PET-OMAD-S (machine-learned potential) gives rhombohedral CaPt3SrZn (R3m) (at a pressure of 20 GPa) a lowest optical phonon frequency at Γ (imaginary shown as negative) of 83.98 cm⁻¹. r2SCAN+rVV10 gives Sc7InO12 (Pm) a theoretical E_g^dir of 3.146 eV. DFT (r2SCAN) predicts that monoclinic C2CdN4Sr (P2/m) has a theoretical energy gap of 2.63 eV. DFT (PBEsol) predicts that tetragonal NiRhY2 (P4/mmm) has a bulk elastic modulus of 105 GPa. DFT (r2SCAN) gives orthorhombic CaS2 (Immm) an electron effective mass m* of 0.34 m_0. DFT-LDA predicts that tetragonal N4WZn3 (I-42m) (ε_biax = -3% in the (100) plane) has an atomic volume of 11.4 Å^3/atom. DFT (PBEsol) gives hexagonal PSbSc2 (P6_3/mmc) a near-Fermi-level density of states (DOS, window half-width ≈ 0.2 eV) of 0.458 states/eV per atom, a VRH shear modulus G of 36.93 GPa, a Young's modulus E in the Hill approximation of 96.68 GPa, an elastic constant C11 of 107.2 GPa, an elastic constant C12 of 55.01 GPa and an elastic constant C13 of 82.07 GPa. DFT (r2SCAN) gives Li2Tl2STe3 (C2) (+1% biaxial strain in the (001) plane) (remark: without LO-TO splitting) a highest Γ-point phonon frequency of 363 cm⁻¹. HSE06+D3 gives orthorhombic BClSe (Amm2) (+2% [010] uniaxial strain) an atomic volume of 26.8 Å^3/atom. DFT (r2SCAN) predicts that triclinic LaO4Y (P1) (ε_biax = +4.5% in the (010) plane) has a d_max from Y to its first coordination shell of 2.505 Å and a strain perpendicular to the (010) plane of -3.368 %. DFT (PBEsol) predicts that monoclinic Ag3AuFr4S4 (C2/m) has a longitudinal sound velocity v_l (polycrystalline) of 1.614 km/s, a polycrystalline transverse sound velocity of 0.923 km/s and a θ_D from the mean sound velocity of 94.02 K. hybrid DFT (HSE06) gives tetragonal B2FeRuSr (I-4m2) a maximum site-projected spin moment of 2.164 μB.